compound	symmetry	functional	average distance between Pb and its 12 nearest neighbours [Å]
orthorhombic PbRh₆Sn	Cmmm, #65	r²SCAN	2.809